DFT results

* pristine α-Al2O3(0001), surface Al atom (bonded to 5 O; 1.5 Å below the adsorbate-free surface's top heavy atom) beside intact adsorbed SiHCl3, coverage 0.73 per nm²: r2SCAN+rVV10 (remark: at best metastable, as a reacted form is lower; a bond of the surface opens) shortest Al–O bond length 1.81 Å, longest Al–O bond 1.89 Å